Computed values

silver indium iron telluride AgInFe₂Te₄ (space group I-42m), under biaxial strain of -0.75% in the (001) plane
functional: PBEsol
near-Fermi-level density of states (DOS, window half-width ≈ 0.2 eV): 0.895 states/eV per atom
mean in-plane normal stress in the tension-positive convention: -0.305 GPa

intermetallic Fe₂CoPt (space group R3m)
functional: LDA (VWN)
near-Fermi-level density of states (DOS, window half-width ≈ 0.2 eV): 1.037 states/eV per atom
mean carrier speed at the Fermi energy: 2.710 10⁵ m/s
electron spin polarization in an energy window around EF: -60.12 %
maximum spin magnetic moment on a single atom: 2.762 μ_B

WReS3Se, sheet, +3% uniaxial strain in its plane, at right angles to a shortest lattice vector
functional: rev-vdW-DF2
near-Fermi-level density of states (DOS, window half-width ≈ 0.2 eV): 0.518 states/eV per atom

NiAl (nickel monoaluminide) (space group R-3m)
functional: PBE
near-Fermi-level density of states (DOS, window half-width ≈ 0.2 eV): 0.393 states/eV per atom
mean carrier speed at the Fermi energy: 6.386 10⁵ m/s

intermetallic SmPd₂Ga₂ (space group I4/mmm)
functional: r2SCAN
near-Fermi-level density of states (DOS, window half-width ≈ 0.2 eV): 1.412 states/eV per atom
electron spin polarization in an energy window around EF: 58.59 %
maximum spin magnetic moment on a single atom: 5.323 μ_B

MoPt2-type VPt₂ (space group Immm)
functional: r2SCAN
near-Fermi-level density of states (DOS, window half-width ≈ 0.2 eV): 0.648 states/eV per atom
mean carrier speed at the Fermi energy: 4.921 10⁵ m/s

Pt2AgZn (space group Pmmm), -1% biaxial strain in the (100) plane
functional: r2SCAN
near-Fermi-level density of states (DOS, window half-width ≈ 0.2 eV): 0.307 states/eV per atom
mean carrier speed at the Fermi energy: 8.693 10⁵ m/s
strain-induced change in total energy: 2.292 meV/atom
mean in-plane normal stress in the tension-positive convention: -2.471 GPa

Ti₃Co₃Si₂Ge (space group P-6)
functional: PBE
near-Fermi-level density of states (DOS, window half-width ≈ 0.2 eV): 0.792 states/eV per atom
electron spin polarization in an energy window around EF: 3.43 %
maximum spin magnetic moment on a single atom: 0.108 μ_B

intermetallic NiCu₂Al₃ (space group Fmm2)
functional: PBEsol
near-Fermi-level density of states (DOS, window half-width ≈ 0.2 eV): 0.432 states/eV per atom

SiC (space group P63/mmc)
functional: rSCAN
near-Fermi-level density of states (DOS, window half-width ≈ 0.2 eV): 0.075 states/eV per atom

HfTiSi4 (space group Amm2), -0.75% uniaxial strain along [100]
functional: r2SCAN+rVV10
near-Fermi-level density of states (DOS, window half-width ≈ 0.2 eV): 0.212 states/eV per atom

hafnium niobium nitride HfNb₂N₃ (space group P-3m1)
functional: PBEsol
near-Fermi-level density of states (DOS, window half-width ≈ 0.2 eV): 0.452 states/eV per atom

NaS (space group P63/mmc)
functional: revPBE
near-Fermi-level density of states (DOS, window half-width ≈ 0.2 eV): 2.047 states/eV per atom
mean carrier speed at the Fermi energy: 1.206 10⁵ m/s

intermetallic Zr₂Ga₃Al₃ (space group I-4m2), +1.6% (001) biaxial strain, out-of-plane dimension fixed
functional: PBEsol
near-Fermi-level density of states (DOS, window half-width ≈ 0.2 eV): 0.276 states/eV per atom
strain-induced change in total energy: 6.867 meV/atom
mean in-plane normal stress in the tension-positive convention: 4.058 GPa

chromium niobium sulfide CrNbS₄ (space group P-6m2), pressure: 4 GPa
functional: revPBE+SOC
remark: doubtful
near-Fermi-level density of states (DOS, window half-width ≈ 0.2 eV): 0.468 states/eV per atom

TaNbAsP (space group Imm2)
functional: PBEsol
remark: doubtful: the average over energy may be far from the value at the Fermi level itself, and can even change the other way
near-Fermi-level density of states (DOS, window half-width ≈ 0.2 eV): 0.166 states/eV per atom

InAlPBi (space group R3m), under biaxial strain of -3% in the (0001) plane
functional: PBE
remark: doubtful
near-Fermi-level density of states (DOS, window half-width ≈ 0.2 eV): 0.041 states/eV per atom

InAl₂BN₄ (space group P3m1)
functional: rev-vdW-DF2
near-Fermi-level density of states (DOS, window half-width ≈ 0.2 eV): 0.141 states/eV per atom

β′-AgZn (space group Pm-3m)
functional: PBE
near-Fermi-level density of states (DOS, window half-width ≈ 0.2 eV): 0.245 states/eV per atom
mean carrier speed at the Fermi energy: 15.02 10⁵ m/s

calcite-type iron carbonate
functional: PBEsol
near-Fermi-level density of states (DOS, window half-width ≈ 0.2 eV): 0.901 states/eV per atom
electron spin polarization in an energy window around EF: -100 %
maximum spin magnetic moment on a single atom: 3.587 μ_B
measured: ordered moment 5 μB (calcite type, for Fe, neutron diffraction)

IrPtSi2 (space group P21/m), +1% biaxial strain in the (010) plane
functional: PBE
near-Fermi-level density of states (DOS, window half-width ≈ 0.2 eV): 0.139 states/eV per atom

intermetallic Hf₂Pd (space group I4/mmm), using the Ti₂Pd cell parameters
functional: PBEsol
near-Fermi-level density of states (DOS, window half-width ≈ 0.2 eV): 0.479 states/eV per atom

δ′-niobium nitride (space group P6₃/mmc), under uniaxial strain of +2% in the [0001] direction, other dimensions fixed
functional: optB88-vdW
near-Fermi-level density of states (DOS, window half-width ≈ 0.2 eV): 0.199 states/eV per atom
mean carrier speed at the Fermi energy: 3.989 10⁵ m/s
strain-induced change in total energy: 8.105 meV/atom
stress along the uniaxial loading direction (positive for tension): 11.91 GPa

niobium selenide Nb₂Se₅ (space group I4/mmm)
functional: r2SCAN
near-Fermi-level density of states (DOS, window half-width ≈ 0.2 eV): 0.502 states/eV per atom

intermetallic NbRu (space group P4/mmm)
functional: r2SCAN
near-Fermi-level density of states (DOS, window half-width ≈ 0.2 eV): 1.137 states/eV per atom
mean carrier speed at the Fermi energy: 4.692 10⁵ m/s

tantalum chromium selenide Ta₃CrSe₈, two-dimensional (2D) nanosheet
functional: PBEsol
near-Fermi-level density of states (DOS, window half-width ≈ 0.2 eV): 0.295 states/eV per atom
electron spin polarization in an energy window around EF: -37.60 %

intermetallic AuCuIn₈ (space group C222), -4.5% (001) biaxial strain, out-of-plane dimension fixed
functional: PBE
remark: doubtful
near-Fermi-level density of states (DOS, window half-width ≈ 0.2 eV): 0.345 states/eV per atom

WSiC2 (space group P63mc), +3% biaxial strain in the (0001) plane
functional: LDA
near-Fermi-level density of states (DOS, window half-width ≈ 0.2 eV): 0.487 states/eV per atom

rutile tungsten dioxide (space group P4₂/mnm)
functional: PBE
near-Fermi-level density of states (DOS, window half-width ≈ 0.2 eV): 0.309 states/eV per atom

SbVS₄ (space group P3m1), under biaxial strain of -2% in the (0001) plane
functional: PBE+D3(BJ)
near-Fermi-level density of states (DOS, window half-width ≈ 0.2 eV): 0.456 states/eV per atom
electron spin polarization in an energy window around EF: 37.81 %
maximum spin magnetic moment on a single atom: 1.100 μ_B
strain-induced change in total energy: 7.618 meV/atom
mean in-plane normal stress in the tension-positive convention: -3.192 GPa

CdCuO2 (space group P3m1)
functional: LDA
near-Fermi-level density of states (DOS, window half-width ≈ 0.2 eV): 0.733 states/eV per atom
maximum spin magnetic moment on a single atom: 0.002 μ_B

molybdenum silicide MoSi (space group P2₁3)
functional: PBEsol
near-Fermi-level density of states (DOS, window half-width ≈ 0.2 eV): 0.693 states/eV per atom